Calculated properties

Formula; Symmetry; System; Functional; Remark; Result
YSc2InN4; P2/m; +2.4% biaxial strain in the (001) plane; DFT-LDA; -; computed lowest direct bandgap 0.663 eV
Al₂Nb; Fddd; -; MACE-MPA-0 (machine-learned potential); -; volume 16.8 Å³ per atom
MnPS₃; C2/m; +1% (001) biaxial strain; LDA+U; -; net magnetic moment μ 0.00 μB/atom
I₃KSr; Pm3̄m; 1.5 GPa; GW (G₀W₀@PBE); -; computed electronic band gap 4.88 eV
ordered Hf₀.₁₂₅Ti₀.₈₇₅Si; Pm; [100] axis strained uniaxially by -0.8%; r²SCAN; -; "unit cell dimension a 4.987 Å; lattice parameter b 3.652 Å; c-axis lattice parameter 13.15 Å; theoretical density 5.118 g/cm^3; average nearest-neighbour interatomic distance 2.482 Å; smallest first-neighbour distance of silicon 2.385 Å"
ordered Hf₀.₅Zr₀.₅As₂; Pmn2₁; +3% (100) biaxial strain; revPBE; -; "average DOS within approximately ±0.4 eV of the Fermi level 0.179 states/eV per atom; strain energy per atom 21.28 meV atom⁻¹; average in-plane stress (tensile positive) 5.510 GPa"
KS₂Sb; R3̄m; lattice fixed to that of KYS₂; GGA-PBE; -; "elastic stiffness coefficient c33 69.49 GPa; elastic stiffness coefficient c44 26.81 GPa"
Pb2SnSe2Te; Imm2; -; PET-OMat-S (machine-learned potential); -; ΔEf -0.46 eV per atom
ordered LiTa₀.₅Nb₀.₅O₃; P4/m; 6 GPa; GGA-PBEsol; -; "unit cell dimension a 5.290 Å; c-axis lattice parameter 3.883 Å; theoretical density 5.863 g/cm^3; average nearest-neighbour interatomic distance 2.025 Å; smallest first-neighbour distance of niobium 1.941 Å; d_max from Nb to its first coordination shell 1.960 Å"
CuO; -; two-dimensional structure; GGA-PBE; -; E_vac − EF 4.98 eV
Al₄Ni₃Pt; Pm; -; GGA-PBE; -; average DOS within approximately ±0.2 eV of the Fermi level 0.363 states/eV per atom
HfO₄Sn; Cmmm; -1% (001) biaxial strain; GGA-PBEsol; -; "unit cell dimension a 6.718 Å; lattice parameter b 6.766 Å; c-axis lattice parameter 3.221 Å; theoretical density 8.193 g/cm^3; average nearest-neighbour interatomic distance 2.061 Å; smallest first-neighbour distance of hafnium 2.074 Å"
Cd₃Sb₄Sc₂; P4̄3m; 1 GPa; HSE; -; computed electronic band gap 1.13 eV
In₃N₇Sc₄; R3̄m; R3̄m ordered phase, 14% dissimilar pairs; GGA-PBEsol; -; me* 0.36 m0
ordered Si₀.₅Sn₀.₅; Cm; -; revPBE; -; ΔEf 0.37 eV per atom
Li₃NbO₈V₃; C2/m; -3% (001) biaxial strain; GGA-PBE; -; net magnetic moment μ 0.10 μB/atom
AgNi₂Sn; Fm3̄m; -; GGA-PBEsol; -; "unit cell dimension a 6.088 Å; theoretical density 10.13 g/cm^3; average nearest-neighbour interatomic distance 2.636 Å; smallest first-neighbour distance of tin 2.636 Å; d_max from Sn to its first coordination shell 2.636 Å"
InNiO₆Sr₃; R3̄c; -; PBE+U; -; volume 14.1 Å³ per atom
HfNbO₈W₂; P2/m; -; GGA-PBEsol; -; volume 11.6 Å³ per atom
ordered In₀.₅Ga₀.₅Se; -; two-dimensional structure; PW91; -; directionally averaged hole effective mass (harmonic mean) 3.349 m0
HfZr2Se6; I4/mmm; -; GGA-PBE; doubtful: it includes the strain energy of another functional's geometry; ΔEf -1.00 eV per atom
TaV; P3̄m1; -; GGA-PBE; -; "average DOS within approximately ±0.2 eV of the Fermi level 1.735 states/eV per atom; average Fermi velocity 2.192 10⁵ m/s"
ordered InSb₀.₂₅As₀.₅P₀.₂₅; P4̄2m; -; GGA-PBE; -; "theoretical density 5.195 g/cm^3; average nearest-neighbour interatomic distance 2.666 Å; unit cell dimension a 6.253 Å; c-axis lattice parameter 6.227 Å; mean distance between the indium site and the 4 closest atoms 2.706 Å"
Sr2HfNbO6; P4/mmm; -; r²SCAN; -; average DOS within approximately ±0.2 eV of the Fermi level 0.250 states/eV per atom
MoS₃SeTa; P3m1; -; LAK; doubtful: it includes the strain energy of another functional's geometry; ΔEf -0.97 eV per atom
Bi₂PbSn; R3m; 2 GPa; r²SCAN; -; "average DOS within approximately ±0.2 eV of the Fermi level 0.479 states/eV per atom; average Fermi velocity 10.77 10⁵ m/s"
AgIn₂Zn; Fm3̄m; -; GGA-PBE; -; "average DOS within approximately ±0.2 eV of the Fermi level 0.403 states/eV per atom; average Fermi velocity 13.88 10⁵ m/s; elastic stiffness coefficient c11 41.48 GPa; elastic stiffness coefficient c12 48.48 GPa; elastic stiffness coefficient c44 4.30 GPa"
TiW₄; R3̄m; -; EAM (force field); -; bulk modulus K 239 GPa
ordered Sc₀.₆₂₅Al₀.₁₂₅In₀.₂₅N; P2; -2.25% (001) biaxial strain; mBJ; -; directionally averaged hole effective mass (harmonic mean) 0.646 m0
MoNb₂W₂; C2/m; -2% (001) biaxial strain; DFT-LDA; -; "unit cell dimension a 12.80 Å; lattice parameter b 4.398 Å; c-axis lattice parameter 2.821 Å; theoretical density 13.71 g/cm^3; average nearest-neighbour interatomic distance 2.658 Å; smallest first-neighbour distance of molybdenum 2.673 Å"
CNNb₂; Imm2; -; PET-OMat-S (machine-learned potential); -; volume 11.4 Å³ per atom
N₇NbTi₆; R3̄m; [0001] axis strained uniaxially by -2.25%; PET-MAD-S 1.6 (machine-learned potential); -; volume 9.6 Å³ per atom